PBE0-D3(BJ)/SMD//B3LYP-D4 predicts that the aqueous cleavage of the Si-N bond of Si(NHSiH3)2(OH)-NHSiH3 (a cluster model of silicon nitride) by water (helped by ethylenediamine) (3 further explicit waters, etchant at 1 mol/L, associative path) (remark: this method missed its lab check; the change with temperature is unreliable; ωB97M-V's Si-N barriers are far below those from measured etch rates) has a log10 of the per-bond transition state theory rate in s⁻¹ at 80 °C in 1 M etchant of 1.3.

r2SCAN-D4/SMD//B3LYP-D4 predicts that the aqueous oxidation of the Si-H bond of Si-H on the dimer of a nine-atom cage cut from Si(100) and capped with H (a cluster model of silicon) by peracetic acid (3 further explicit waters, etchant at 1 mol/L, one-step oxidation) (remark: this method missed its lab check; the change with temperature is unreliable; B3LYP-D4 and ωB97M-V disagree, so the saddle may be misplaced) has a log10 of the per-bond transition state theory rate in s⁻¹ at 80 °C in 1 M etchant of 0.9.

ωB97M-V/C-PCM//B3LYP-D4 predicts that H3PO4-assisted hydrolysis of the Si–O bond in the SiO2 cluster model Si(OH)F2-OSiH3 in aqueous solution (3 additional explicit H₂O, etchant at 1 mol L⁻¹, associative reaction path) (remark: this method missed its lab check; the change with temperature is unreliable) has a log10 of the per-bond transition state theory rate in s⁻¹ at 80 °C in 1 M etchant of 0.9 and a log10 of the per-bond transition state theory rate in s⁻¹ at 160 °C in 1 M etchant of 1.0.

r2SCAN-D4/SMD//B3LYP-D4 predicts that the breaking of the Si–O bond by an aqueous F⁻ ion in a Si(NH2)(OH)2-OSiH3 cluster representing silicon oxynitride (3 additional explicit H₂O, etchant at 1 mol L⁻¹, associative reaction path) (remark: this method missed its lab check; the change with temperature is unreliable) has a log10 of the per-bond transition state theory rate in s⁻¹ at 80 °C in 1 M etchant of 3.7.

LC-ωPBE-D3(BJ)/SMD//B3LYP-D4 predicts that Si-Ge bond oxidation in an aqueous medium with H2O2 as the oxidizing agent (SiGe represented by a Si(GeH3)2F-GeH3 cluster) (3 extra explicit H2O, [etchant] = 1 M, multistep oxidation pathway) (remark: this method missed its lab check; the change with temperature is unreliable; ωB97M-V's barriers for Ge and SiGe are far above those from measured etch rates) has a log10 of the per-bond transition state theory rate in s⁻¹ at 80 °C in 1 M etchant of -4.7.

LC-ωPBE-D3(BJ)/SMD//B3LYP-D4 gives Si-N bond breaking by H2O in the water-solvated Si(OH)3-NHCH3 cluster model of SiCN (microsolvated by 3 additional waters, in pure water, associative channel) (remark: this method missed its lab check; the change with temperature is unreliable; ωB97M-V's Si-N barriers are far below those from measured etch rates) a log10 of the Eyring rate constant per bond (s⁻¹) in pure water at 80 °C of 4.0 and a log10 of the Eyring rate constant per bond (s⁻¹) in pure water at 160 °C of 3.9.

PBE0-D3(BJ)/SMD//B3LYP-D4 predicts that the aqueous cleavage of the Si-N bond of Si(CH3)3-NHSiH3 (a cluster model of SiCN) by water (helped by H3PO4) (3 further explicit waters, etchant at 1 mol/L, direct path with no adduct) (remark: this method missed its lab check; the change with temperature is unreliable; ωB97M-V's Si-N barriers are far below those from measured etch rates) has a log10 of the per-bond transition state theory rate in s⁻¹ at 80 °C in 1 M etchant of 3.8 and a log10 of the per-bond transition state theory rate in s⁻¹ at 160 °C in 1 M etchant of 3.7.

r2SCAN-D4/SMD//B3LYP-D4 predicts that the aqueous cleavage of the Ge-Ge bond of GeH2(GeH3)-GeH3 (a cluster model of germanium) by HO2⁻ (keeping its O-O bond) (direct reaction in 1 M etchant without forming an adduct, 3 extra explicit solvent waters) (remark: this method missed its lab check; the change with temperature is unreliable; ωB97M-V's barriers for Ge and SiGe are far above those from measured etch rates) has a log10 of the per-bond transition state theory rate in s⁻¹ at 80 °C in 1 M etchant of -3.0.

LC-ωPBE-D3(BJ)/SMD//B3LYP-D4 predicts that Si–C scission (cluster: Si(OSiH3)(OH)2-CH3, model for: low-k OSG, etchant: aq. HF2⁻) (3 additional explicit H₂O, etchant at 1 mol L⁻¹, associative reaction path) (remark: this method missed its lab check; the change with temperature is unreliable) has a log10 of the per-bond transition state theory rate in s⁻¹ at 80 °C in 1 M etchant of -12.2.

DLPNO-CCSD(T)/CBS//B3LYP-D4 plus ωB97M-V/SMD solvation predicts that the aqueous cleavage of the Si-O bond of Si(OSiH3)(OH)F-OSiH3 (a cluster model of SiO2) by HF2⁻ (3 further explicit waters, etchant at 1 mol/L, associative path) (remark: this method missed its lab check; the change with temperature is unreliable) has a log10 of the per-bond transition state theory rate in s⁻¹ at 80 °C in 1 M etchant of 3.8.

LC-ωPBE-D3(BJ)/SMD//B3LYP-D4 predicts that phosphorus–oxygen bond rupture in a cluster model of P2O5–SiO2 glass, PO(OH)2-OPO(OH)2, on reaction with the OH⁻ anion in aqueous media (with 3 extra water molecules treated explicitly, 1 mol L⁻¹ etchant, via a dissociative pathway) (remark: this method missed its lab check; the change with temperature is unreliable) has a log10 of the per-bond transition state theory rate in s⁻¹ at 80 °C in 1 M etchant of -5.5.

LC-ωPBE-D3(BJ)/SMD//B3LYP-D4 predicts that the wet-etch step in which aqueous HCl cleaves the Si-H bond on silicon (modeled as the cluster SiH(SiH3)2-H) (1 M pre-complexed etchant, +3 explicit H2O, direct reaction, no adduct formed) (remark: this method missed its lab check; the change with temperature is unreliable) has a lg(k/s⁻¹) per bond from Eyring theory at 80 °C and c(preassociated etchant) = 1 mol/L of -3.9.